In3PAs2 (space group I-4m2) was studied in LAK, where its cell volume per atom equals 29 Å³/atom.
Experimentally, unstrained CdF2 (cubic fluorite, Fm-3m) has a band gap of 8.0 eV. cubic cadmium(II) fluoride (lattice parameters set to CaF2 values) was studied in rev-vdW-DF2, where its computed Eg equals 2.8 eV.
Within DFT-PBEsol, Li2MgMnPd4 (space group R-3m) is found to have a unit cell dimension a of 4.279 Å, a cell parameter along the c axis of 21.00 Å, a D_calc of 7.760 g/cc, an average nearest-neighbour interatomic distance of 2.587 Å, a shortest center-to-vertex distance in the Mg coordination polyhedron of 2.634 Å and a longest center-to-vertex distance in the Mg coordination polyhedron of 2.655 Å.
Within DFT-r2SCAN, In2TeS (space group Fmmm) (under uniaxial strain of -1.6% in the [001] direction) (remark: doubtful: the gap is so narrow that the bands may be crossed or inverted) is found to have a computed Eg of 0.1 eV.
Experiment gives Bi2Te3 (R-3m) an electron mass of 0.58 m_e (tetradymite, density-of-states). Bi2Te3 (bismuth(III) telluride) (space group R-3m) was studied in MS2 (remark: doubtful: the gap is so narrow that the bands may be inverted), where its electron effective mass equals 0.09 m₀.
Within PBE+rVV10L, SrCaMn2O6 (space group P4/mmm) (remark: not the ground state) is found to have a maximum local spin moment of 2.567 μ_B.
GaAlB2N4 (space group P-6m2) was studied in DFT (LDA), where its hole effective mass (harmonic mean over directions) equals 0.528 m₀.
Within PBEsol+D3, a sheet of GaSe is found to have a VBM depth below vacuum of 5.9 eV.
FeSbO4 (space group F222) (+2.4% biaxial strain in the (100) plane) was studied in DFT-HSE06, where its computed Eg equals 3.8 eV.
Within DFT-r2SCAN, H2CoO2 (space group P-3m1) (-1.5% biaxial strain in the (0001) plane, other dimensions held) is found to have a computed Eg of 0.0 eV.
PdAg2ZnAl4 (space group Amm2) ((010)-plane biaxial strain: +1.6%, cell clamped out of plane) was studied in WC, where its mean density of states in a window of roughly ±0.2 eV centred on EF equals 0.265 states/eV per atom and its avg. in-plane stress (+ = tension) equals 3.748 GPa.
Co2Ni3Si10 (space group R-3m) was studied in GFN1-xTB (tight binding), where its cell volume per atom equals 14 Å³/atom.